Q: What does optB86b-vdW give for a 3-layer stack of GaS in AbbA CaaC AbbA stacking (site letters run upward through the stack, cations lowercase and anions uppercase) (remark: not checked against measurements)?
A: The avg. ESP at layer 2 atoms minus avg. ESP at layer 1 atoms (bottom-up numbering) is 21.8 mV and the avg. ESP at layer 3 atoms minus avg. ESP at layer 2 atoms (bottom-up numbering) is -21.8 mV.

Q: What does HSE06 on r²SCAN+rVV10 geometries give for a 5-layer stack of BN in Ab Bc Cb Ba Ab stacking (site letters run upward through the stack, cations lowercase and anions uppercase) (remark: not checked against measurements)?
A: The avg. ESP at layer 2 atoms minus avg. ESP at layer 1 atoms (bottom-up numbering) is 132.3 mV, the avg. ESP at layer 3 atoms minus avg. ESP at layer 2 atoms (bottom-up numbering) is 5.2 mV, the avg. ESP at layer 4 atoms minus avg. ESP at layer 3 atoms (bottom-up numbering) is 113.5 mV and the avg. ESP at layer 5 atoms minus avg. ESP at layer 4 atoms (bottom-up numbering) is -18.9 mV.

Task: estimate the LDA result for a 4-layer stack of MoS2 in AbA CaC AcA CaC stacking (sites lettered from the bottom, anions in capitals) (remark: not checked against measurements).
Answer: avg. ESP at layer 2 atoms minus avg. ESP at layer 1 atoms (bottom-up numbering) 93.8 mV, avg. ESP at layer 3 atoms minus avg. ESP at layer 2 atoms (bottom-up numbering) -0.6 mV and avg. ESP at layer 4 atoms minus avg. ESP at layer 3 atoms (bottom-up numbering) -12.9 mV

Q: What does LDA give for a 4-layer stack of H-MoTe2 in AbA BcB AbA BaB stacking (site letters run upward through the stack, cations lowercase and anions uppercase) (remark: not checked against measurements)?
A: The avg. ESP at layer 2 atoms minus avg. ESP at layer 1 atoms (bottom-up numbering) is -48.8 mV, the avg. ESP at layer 3 atoms minus avg. ESP at layer 2 atoms (bottom-up numbering) is 60.9 mV and the avg. ESP at layer 4 atoms minus avg. ESP at layer 3 atoms (bottom-up numbering) is -10.5 mV.

Q: What does HSE06 on r²SCAN+rVV10 geometries give for a stack of α-In2Se3 (fourfold side down), α-In2Se3 (fourfold side down) and α-In2Se3 (fourfold side up) (bottom to top) in AbBcA BaAcB AcBbA stacking (sites lettered from the bottom, anions in capitals) (remark: not checked against measurements)?
A: The avg. ESP at layer 2 atoms minus avg. ESP at layer 1 atoms (bottom-up numbering) is -1340.5 mV and the avg. ESP at layer 3 atoms minus avg. ESP at layer 2 atoms (bottom-up numbering) is -14.3 mV.

Task: estimate the rev-vdW-DF2 with spin-orbit coupling result for 4-layer WS₂ with AbA BaB AcA CaC stacking (site letters run upward through the stack, cations lowercase and anions uppercase) (remark: not checked against measurements).
Answer: avg. ESP at layer 2 atoms minus avg. ESP at layer 1 atoms (bottom-up numbering) 8.3 mV, avg. ESP at layer 3 atoms minus avg. ESP at layer 2 atoms (bottom-up numbering) -60.1 mV and avg. ESP at layer 4 atoms minus avg. ESP at layer 3 atoms (bottom-up numbering) -9.1 mV

Task: estimate the LDA result for a 5-layer stack of WSe2 in AbA BcB CbC AcA CaC stacking (site letters run upward through the stack, cations lowercase and anions uppercase) (remark: not checked against measurements).
Answer: avg. ESP at layer 2 atoms minus avg. ESP at layer 1 atoms (bottom-up numbering) -50.7 mV, avg. ESP at layer 3 atoms minus avg. ESP at layer 2 atoms (bottom-up numbering) -0.2 mV, avg. ESP at layer 4 atoms minus avg. ESP at layer 3 atoms (bottom-up numbering) 63.0 mV and avg. ESP at layer 5 atoms minus avg. ESP at layer 4 atoms (bottom-up numbering) -12.1 mV

Q: What does rev-vdW-DF2 with spin-orbit coupling give for a 7-layer stack of MoSe2 in AbA BcB CaC AbA BcB CaC AbA stacking (sites lettered from the bottom, anions in capitals) (remark: not checked against measurements)?
A: The avg. ESP at layer 2 atoms minus avg. ESP at layer 1 atoms (bottom-up numbering) is -43.8 mV, the avg. ESP at layer 3 atoms minus avg. ESP at layer 2 atoms (bottom-up numbering) is -55.0 mV, the avg. ESP at layer 4 atoms minus avg. ESP at layer 3 atoms (bottom-up numbering) is -54.9 mV, the avg. ESP at layer 5 atoms minus avg. ESP at layer 4 atoms (bottom-up numbering) is -55.0 mV, the avg. ESP at layer 6 atoms minus avg. ESP at layer 5 atoms (bottom-up numbering) is -55.2 mV and the avg. ESP at layer 7 atoms minus avg. ESP at layer 6 atoms (bottom-up numbering) is -63.6 mV.

Task: estimate the r²SCAN+rVV10 result for 3-layer InSe in γ-type (AbbA BccB CaaC) stacking (site letters run upward through the stack, cations lowercase and anions uppercase) (remark: not checked against measurements).
Answer: avg. ESP at layer 2 atoms minus avg. ESP at layer 1 atoms (bottom-up numbering) 11.8 mV, sheet density of electrons donated by layer 1 to layer 2 above 0.20 ×10¹² cm⁻², avg. ESP at layer 3 atoms minus avg. ESP at layer 2 atoms (bottom-up numbering) -13.7 mV and sheet density of electrons donated by layer 2 to layer 3 above 0.40 ×10¹² cm⁻²

Task: estimate the rev-vdW-DF2 result for a stack of α-In2Se3-type Ga2Se3 (fourfold side up), α-In2Se3-type Ga2Se3 (fourfold side down) and α-In2Se3-type Ga2Se3 (fourfold side down) (bottom to top) in AcBbA BaAcB AbBcA stacking (site letters run upward through the stack, cations lowercase and anions uppercase) (remark: not checked against measurements; rough, as the gap is nearly or fully closed).
Answer: avg. ESP at layer 2 atoms minus avg. ESP at layer 1 atoms (bottom-up numbering) 108.1 mV and avg. ESP at layer 3 atoms minus avg. ESP at layer 2 atoms (bottom-up numbering) -792.4 mV

Task: estimate the optB86b-vdW result for a stack of α-In2Se3-type In2S3 (fourfold side down), α-In2Se3-type In2S3 (fourfold side down) and α-In2Se3-type In2S3 (fourfold side up) (bottom to top) in AbBcA BcCaB CbAaC stacking (site letters run upward through the stack, cations lowercase and anions uppercase) (remark: not checked against measurements; rough, as the gap is nearly or fully closed).
Answer: avg. ESP at layer 2 atoms minus avg. ESP at layer 1 atoms (bottom-up numbering) -1150.4 mV and avg. ESP at layer 3 atoms minus avg. ESP at layer 2 atoms (bottom-up numbering) 91.2 mV

Task: estimate the HSE06 on r²SCAN+rVV10 geometries result for a 3-layer stack of GaSe in AbbA BccB AbbA stacking (site letters run upward through the stack, cations lowercase and anions uppercase) (remark: not checked against measurements).
Answer: avg. ESP at layer 2 atoms minus avg. ESP at layer 1 atoms (bottom-up numbering) -8.1 mV and avg. ESP at layer 3 atoms minus avg. ESP at layer 2 atoms (bottom-up numbering) 8.1 mV

Task: estimate the optB86b-vdW result for a 4-layer stack of WSi2N4 in AbBcBbA BcCaCcB CaAbAaC AbBcBbA stacking (sites lettered from the bottom, anions in capitals) (remark: not checked against measurements).
Answer: avg. ESP at layer 2 atoms minus avg. ESP at layer 1 atoms (bottom-up numbering) 142.2 mV, avg. ESP at layer 3 atoms minus avg. ESP at layer 2 atoms (bottom-up numbering) 141.4 mV and avg. ESP at layer 4 atoms minus avg. ESP at layer 3 atoms (bottom-up numbering) 137.7 mV